| formula | symmetry | method | result |
|---|---|---|---|
| PdCu4Ag | Cmmm | DFT (r2SCAN) | unscreened intraband plasma energy 7.05 eV; smallest principal Drude plasma energy ħω_p 6.77 eV; LSPR quality factor −ε′/ε″ (λ = 633 nm) 0.80; solar absorptance of an opaque sample 27 %; VLT (10 nm film) 32 %; energy width ΔE of the hyperbolic window 0.00 eV |
| Y3Ni2AuIn3 | P-62m | DFT (r2SCAN) | unscreened intraband plasma energy 3.66 eV; smallest principal Drude plasma energy ħω_p 2.68 eV; energy of the lowest plasmon mode 12.54 eV; solar absorptance of an opaque sample 44 %; VLT (10 nm film) 21 %; energy width ΔE of the hyperbolic window 0.00 eV |
| Ti8C5 | R-3m | DFT (r2SCAN) | unscreened intraband plasma energy 2.12 eV; smallest principal Drude plasma energy ħω_p 1.95 eV; energy of the lowest plasmon mode 18.37 eV; solar absorptance of an opaque sample 50 %; VLT (10 nm film) 32 %; energy width ΔE of the hyperbolic window 0.00 eV |
| KAu4In6 | P-6m2 | DFT (r2SCAN) | unscreened intraband plasma energy 5.13 eV; smallest principal Drude plasma energy ħω_p 4.55 eV; energy of the lowest plasmon mode 10.28 eV; LSPR quality factor −ε′/ε″ (λ = 633 nm) 1.0; solar absorptance of an opaque sample 23 %; VLT (10 nm film) 23 % |
| CaIrPtGa2 | P4/nmm | DFT (r2SCAN) | unscreened intraband plasma energy 4.21 eV; smallest principal Drude plasma energy ħω_p 3.85 eV; energy of the lowest plasmon mode 14.03 eV; LSPR quality factor −ε′/ε″ (λ = 633 nm) 0.41; solar absorptance of an opaque sample 35 %; VLT (10 nm film) 27 % |
| SrMgAl | C2/m | DFT (r2SCAN) | unscreened intraband plasma energy 3.41 eV; smallest principal Drude plasma energy ħω_p 2.50 eV; energy of the lowest plasmon mode 10.52 eV; LSPR quality factor −ε′/ε″ (λ = 633 nm) 0.41; solar absorptance of an opaque sample 39 %; VLT (10 nm film) 27 % |
| YSc2Se3 | Immm | DFT (r2SCAN) | unscreened intraband plasma energy 4.95 eV; smallest principal Drude plasma energy ħω_p 3.81 eV; energy of the lowest plasmon mode 18.25 eV; LSPR quality factor −ε′/ε″ (λ = 633 nm) 1.2; solar absorptance of an opaque sample 38 %; VLT (10 nm film) 74 % |
| Mg5Ni | C2/m | DFT (r2SCAN) | unscreened intraband plasma energy 5.45 eV; smallest principal Drude plasma energy ħω_p 5.28 eV; energy of the lowest plasmon mode 11.52 eV; LSPR quality factor −ε′/ε″ (λ = 633 nm) 0.66; solar absorptance of an opaque sample 25 %; VLT (10 nm film) 16 % |
| PdSn5As4 | I4/mmm | DFT (r2SCAN) | unscreened intraband plasma energy 6.48 eV; smallest principal Drude plasma energy ħω_p 4.99 eV; energy of the lowest plasmon mode 15.60 eV; LSPR quality factor −ε′/ε″ (λ = 633 nm) 0.56; solar absorptance of an opaque sample 24 %; VLT (10 nm film) 11 % |
| Sc2ZnSi2 | C2/m | DFT (r2SCAN) | unscreened intraband plasma energy 2.70 eV; smallest principal Drude plasma energy ħω_p 2.54 eV; energy of the lowest plasmon mode 15.88 eV; solar absorptance of an opaque sample 47 %; VLT (10 nm film) 25 %; energy width ΔE of the hyperbolic window 0.00 eV |
| Sc2Rh4Ir2B | I4/mmm | DFT (r2SCAN) | unscreened intraband plasma energy 5.33 eV; smallest principal Drude plasma energy ħω_p 5.21 eV; energy of the lowest plasmon mode 20.85 eV; solar absorptance of an opaque sample 40 %; VLT (10 nm film) 23 %; energy width ΔE of the hyperbolic window 0.00 eV |
| Y2Au4InGa3 | P-4m2 | DFT (r2SCAN) | unscreened intraband plasma energy 5.61 eV; smallest principal Drude plasma energy ħω_p 5.49 eV; energy of the lowest plasmon mode 12.03 eV; LSPR quality factor −ε′/ε″ (λ = 633 nm) 0.41; solar absorptance of an opaque sample 37 %; VLT (10 nm film) 32 % |
| La2NiPt3Zn4 | P-4m2 | DFT (r2SCAN) | unscreened intraband plasma energy 4.28 eV; smallest principal Drude plasma energy ħω_p 3.86 eV; energy of the lowest plasmon mode 11.85 eV; LSPR quality factor −ε′/ε″ (λ = 633 nm) 0.45; solar absorptance of an opaque sample 38 %; VLT (10 nm film) 33 % |
| InIr4Se8 | F-43m | DFT (r2SCAN) | unscreened intraband plasma energy 1.48 eV; energy of the lowest plasmon mode 19.93 eV; solar absorptance of an opaque sample 64 %; VLT (10 nm film) 38 %; avg. Im ε_inter for λ from 800 to 2500 nm 5.5 |
| IrAl2 | Pnma | DFT (r2SCAN) | unscreened intraband plasma energy 4.85 eV; smallest principal Drude plasma energy ħω_p 3.40 eV; energy of the lowest plasmon mode 20.60 eV; solar absorptance of an opaque sample 52 %; VLT (10 nm film) 37 %; energy width ΔE of the hyperbolic window 0.03 eV |
| Ag5Zn4Al | P4/mmm | DFT (r2SCAN) | unscreened intraband plasma energy 8.29 eV; smallest principal Drude plasma energy ħω_p 7.69 eV; energy of the lowest plasmon mode 10.82 eV; LSPR quality factor −ε′/ε″ (λ = 633 nm) 0.47; solar absorptance of an opaque sample 22 %; VLT (10 nm film) 25 % |
| HfV4W | F-43m | DFT (r2SCAN) | unscreened intraband plasma energy 2.99 eV; energy of the lowest plasmon mode 20.63 eV; solar absorptance of an opaque sample 38 %; VLT (10 nm film) 10 %; avg. Im ε_inter for λ from 800 to 2500 nm 41 |
| Na2Ca2Ta3O10 | I4/mmm | DFT (r2SCAN) | unscreened intraband plasma energy 2.56 eV; smallest principal Drude plasma energy ħω_p 0.02 eV; energy of the lowest plasmon mode 1.65 eV; width of the transparent region above the plasmon frequency 3.38 eV; solar absorptance of an opaque sample 72 %; VLT (10 nm film) 96 % |
| ReGa3 | P42/mnm | DFT (r2SCAN) | unscreened intraband plasma energy 1.97 eV; energy of the lowest plasmon mode 0.87 eV; width of the transparent region above the plasmon frequency 0.00 eV; solar absorptance of an opaque sample 60 %; VLT (10 nm film) 37 %; energy width ΔE of the hyperbolic window 0.00 eV |
| La3RhPt | P21/m | DFT (r2SCAN) | unscreened intraband plasma energy 2.52 eV; smallest principal Drude plasma energy ħω_p 2.02 eV; energy of the lowest plasmon mode 10.67 eV; LSPR quality factor −ε′/ε″ (λ = 633 nm) 0.15; solar absorptance of an opaque sample 43 %; VLT (10 nm film) 31 % |
| BaCuZn | P63/mmc | DFT (r2SCAN) | unscreened intraband plasma energy 4.86 eV; smallest principal Drude plasma energy ħω_p 4.12 eV; energy of the lowest plasmon mode 7.36 eV; LSPR quality factor −ε′/ε″ (λ = 633 nm) 1.2; solar absorptance of an opaque sample 32 %; VLT (10 nm film) 43 % |
| CaHfRh2 | P4/mmm | DFT (r2SCAN) | unscreened intraband plasma energy 4.52 eV; smallest principal Drude plasma energy ħω_p 4.09 eV; energy of the lowest plasmon mode 11.14 eV; LSPR quality factor −ε′/ε″ (λ = 633 nm) 0.29; solar absorptance of an opaque sample 41 %; VLT (10 nm film) 40 % |
| Ni3Ga2 | R-3m | DFT (r2SCAN) | unscreened intraband plasma energy 5.01 eV; smallest principal Drude plasma energy ħω_p 4.03 eV; energy of the lowest plasmon mode 15.87 eV; LSPR quality factor −ε′/ε″ (λ = 633 nm) 0.35; solar absorptance of an opaque sample 42 %; VLT (10 nm film) 41 % |
| RhS2Br12 | R-3m | r²SCAN+rVV10 | unscreened intraband plasma energy 1.16 eV; smallest principal Drude plasma energy ħω_p 1.08 eV; energy of the lowest plasmon mode 4.61 eV; width of the transparent region above the plasmon frequency 0.00 eV; solar absorptance of an opaque sample 75 %; VLT (10 nm film) 49 % |